With PBEsol, we obtain for a neutral Br-on-Ir antisite in K2IrBr6 [C2/m] (36-atom cell) a largest shift of a host atom of 0.948 Å.
With HSE06, we obtain for the neutral O self-interstitial in Cr2TiO4 [Fddd] (28-atom cell) a largest shift of a host atom of 0.321 Å.
With PBEsol, we obtain for a neutral Ti interstitial in TiAl7 [C2/m] (32-atom cell) (remark: doubtful: the result may have an error that comes from the set-up or the analysis) a largest shift of a host atom of 3.958 Å.
Calculations on a neutral vacancy on the O sublattice (next to 1 Si) in Cd2SnSiO6 [R3] (40-atom cell) with HSE06 yield a largest shift of a host atom of 0.399 Å.
With r2SCAN, we obtain for a neutral interstitial H atom in Cu8Sb [I4/mmm] (27-atom cell) a largest shift of a host atom of 0.058 Å.
Calculations on neutral Mo on the Ga site in MoMnGaC [P6_3mc] (32-atom cell) with r2SCAN yield a largest shift of a host atom of 0.055 Å.
With r2SCAN, we obtain for a neutral interstitial H atom in ZnNbF6 [P312] (24-atom cell) a largest shift of a host atom of 0.733 Å.
Calculations on the neutral Bi self-interstitial in RbKSn2Bi2 [P3m1] (24-atom cell) with r2SCAN yield a largest shift of a host atom of 1.702 Å.
With r2SCAN, we obtain for the neutral Sb self-interstitial in In5GaP4Sb2 [Cm] (36-atom cell) a largest shift of a host atom of 1.494 Å.
With r2SCAN, we obtain for a neutral interstitial O atom in HfZr6N7 [C2/m] (28-atom cell) a largest shift of a host atom of 0.296 Å.
Calculations on a neutral interstitial H atom in ScInTe2 [R3m] (28-atom cell) with r2SCAN yield a largest shift of a host atom of 0.303 Å.
Calculations on a neutral interstitial O atom in Ag10In3SnSb2 [Pm] (32-atom cell) with r2SCAN yield a largest shift of a host atom of 1.839 Å.
Calculations on a neutral interstitial F atom in TaW2SnS8 [Imm2] (24-atom cell) with r2SCAN+rVV10 (remark: doubtful: the cells may differ in a second way, such as a distortion that only some of them made, so their differences needn't come from the stated change) yield a largest shift of a host atom of 1.170 Å.
With PBEsol, we obtain for a neutral N interstitial in Au5SiSb [P4/mmm] (28-atom cell) a largest shift of a host atom of 0.419 Å.
With r2SCAN, we obtain for neutral Al on the Cu site in HfTiCo2Cu2Al2 [P-4m2] (32-atom cell) a largest shift of a host atom of 0.062 Å.
With r2SCAN, we obtain for the neutral Hf self-interstitial in HfNb5C4 [P-1] (30-atom cell) a largest shift of a host atom of 2.464 Å.
Calculations on a neutral O interstitial in Cs2KCdF6 [C2/m] (30-atom cell) with PBEsol yield a largest shift of a host atom of 1.255 Å.
With r2SCAN, we obtain for a neutral Ca-on-Ni antisite in CaNi2In2 [I4/mmm] (25-atom cell) a largest shift of a host atom of 0.947 Å.
With r2SCAN, we obtain for a neutral interstitial Cu atom in SrPtH4 [Immm] (36-atom cell) a largest shift of a host atom of 0.750 Å.
Calculations on a neutral interstitial H atom in RbVOBr4 [C2] (28-atom cell) with r2SCAN+D3(BJ) yield a largest shift of a host atom of 0.385 Å.
Calculations on a neutral interstitial O atom in MgNiZn11 [P-1] (26-atom cell) with r2SCAN yield a largest shift of a host atom of 0.263 Å.
With r2SCAN, we obtain for a neutral interstitial N atom in Ti5Si3O [P6_3/mcm] (36-atom cell) a largest shift of a host atom of 0.522 Å.
With r2SCAN, we obtain for a neutral Ru interstitial in Nb2Ru3Sn2 [R3m] (28-atom cell) a largest shift of a host atom of 0.144 Å.
With r2SCAN, we obtain for the neutral Te self-interstitial in PtTe2 (platinum ditelluride) [Pa-3] (24-atom cell) a largest shift of a host atom of 2.155 Å.